With r²SCAN, we obtain for tetragonal Sc$_{3}$Au$_{4}$In [No. 123] a shear modulus of 30.7 GPa, a Young's modulus of 84.3 GPa, a Poisson ratio of 0.37, a density of 11.1 g/cm³, a hydrostatic bulk modulus of 110 GPa and a universal anisotropy index of 2.4.